With revPBE+D3(BJ)+SOC, we obtain for beta-trilithium antimonide an effective mass of electrons of 0.37 m0.
With PBEsol, we obtain for antifluorite dilithium selenide a directional harmonic mean hole mass ⟨1/m_h*⟩⁻¹ of 0.557 m0 and a maximum phonon frequency at Γ (simulation cell) of 461.3 cm-1.